Computed values

Formula; Case; Method; Remark; Segregation energy from its most stable form, off the lattice sites beside an empty Si site, in bulk NiSi2 (negative if bound) [eV]
substitutional C at a Si site of the coincidence interface joining Si-terminated NiSi₂(111) to O-terminated alpha-quartz SiO₂(0001); substituting for Si 2.2 Å from the interface plane, one solute atom per 0.88 nm², matched at 7:4 surface cells, rotated by 19.1°, SiO2 strained by 2.4% and 2.4%; r2SCAN; "not checked against measurements; an idealized interface, with no sites tried inside the SiO2; the partner has distorted"; -0.45